Sr4Sb2O (space group I-42d) | r2SCAN | ρ: 3.57 g/cc | signed distance to the hull of all other phases (positive above): 197 meV per atom | cohesive energy per atom: 3.78 eV/atom
Mo12TiZr5O47Se (space group #1) | r2SCAN+rVV10 | shear modulus G: 18 GPa | elastic modulus (E): 44 GPa
Pt6Ir2MoNb2Ta (space group #25) | r2SCAN | ρ: 18.07 g/cc | cohesive energy per atom: 6.87 eV/atom | Fermi-level density of states: 0.541 per eV per atom
Al3BO6 (space group #62) | HSE06 | formation enthalpy: -3.00 eV/atom
ordered OsAsTe0.5Se0.5 (space group #4), (100) face | r2SCAN+rVV10 | specific surface energy: 1.17 J/m²
cesium copper oxide (CsCu6O8) (space group #65) | r2SCAN | bulk modulus B0: 63 GPa
copper tungsten telluride (Cu2WTe4) (space group #50) | r2SCAN+rVV10 | ρ: 6.96 g/cc | signed distance to the hull of all other phases (positive above): 39 meV per atom | cohesive energy per atom: 3.86 eV/atom
ordered AgAlSe0.5S1.5 (space group #5) | HSE06 | magnetic moment: 0.00 μB per atom